{"compound": "HfVO4", "space_group": "C2/m", "method": "DFT-PBEsol", "largest local magnetic moment (spin contribution) [μB]": 0.964}
{"compound": "Mo2Se3Te", "space_group": "R3m", "method": "rVV10", "average electron effective mass [m_0]": 0.78}
{"compound": "Sc2TiIn", "space_group": "P4/mmm", "method": "PET-OMat-S (machine-learned potential)", "elastic stiffness coefficient c44 [GPa]": 66.63, "Poisson's ratio (Voigt–Reuss–Hill average)": 0.267, "longitudinal sound velocity v_l (polycrystalline) [km s⁻¹]": 5.015, "polycrystalline transverse sound velocity [km s⁻¹]": 2.827, "Debye temperature from elastic wave velocities [K]": 335.5}
{"compound": "CrAg3", "space_group": "Pm-3m", "method": "WC", "density of states within about 0.2 eV of the Fermi energy [states/eV per atom]": 0.343, "mean magnitude of the group velocity on the Fermi surface [10⁵ m/s]": 7.335, "DOS spin polarization near E_F [%]": -20.68, "largest local magnetic moment (spin contribution) [μB]": 3.797}